Simulation summary

Q: What does PBE0-D3(BJ)/SMD//B3LYP-D4 give for the aqueous YF₂(H₂O)-OY(OH)₂(H₂O) + H₂O₂ reaction (Y–O cleaved, etchant O–O bond preserved, Y₂O₃ cluster model) (with 3 extra explicit water molecules and 1 M etchant, route where the new group first attaches to the metal) (remark: this method missed its lab check; the metal has fewer neighbors than in many solids, so may react far more easily than its film; the metal may hold too few waters; ωB97M-V's barriers on metals are below measured ones; forms with a further bridge, which can be much lower, were left out)?
A: The Δ‡G at 25 °C (greatest increase from the reactants or any preceding local minimum) is 37.0 kJ/mol and the decadic logarithm of the Eyring–Polanyi rate per bond in s⁻¹ at 25 °C with etchant at 1 mol dm⁻³ is 6.3.

Task: estimate the r2SCAN-D4/SMD//B3LYP-D4 result for the aqueous cleavage of the Si-O bond of Si-OH at a corner of the cube Si8O12, whose other corners bear H (a cluster model of SiO2) by H3PO4 (3 further explicit waters, etchant at 1 mol/L, an alternative to the lowest path found, associative path) (remark: this method missed its lab check).
Answer: Δ‡G at 25 °C (greatest increase from the reactants or any preceding local minimum) 72.0 kJ/mol

Q: What does ωB97M-V/C-PCM//B3LYP-D4 give for the aqueous oxidation of the Si-Sb bond of SiH2(OH)-SbH2 (a cluster model of antimony-doped silicon) by H2O2 with NH3 (alternative pathway (not the lowest found), stepwise oxidation, +3 explicit H2O, 1 M etchant preassociated) (remark: this method missed its lab check)?
A: The Δ‡G at 25 °C (greatest increase from the reactants or any preceding local minimum) is 58.6 kJ/mol.

Q: What does PBE0-D3(BJ)/SMD//B3LYP-D4 give for the aqueous oxidation of the Ge-H bond of GeH2(GeH3)-H (a cluster model of germanium) by H2O2 with HCl (3 further explicit waters, etchant at 1 mol/L, its parts already together, one-step oxidation) (remark: this method missed its lab check; B3LYP-D4 and ωB97M-V disagree, so the saddle may be misplaced; ωB97M-V's barriers for Ge and SiGe are far above those from measured etch rates)?
A: The Δ‡G at 25 °C (greatest increase from the reactants or any preceding local minimum) is 106.3 kJ/mol and the log10(k_Eyring/s⁻¹) per bond at 25 °C with 1 mol/L pre-associated etchant is -5.8.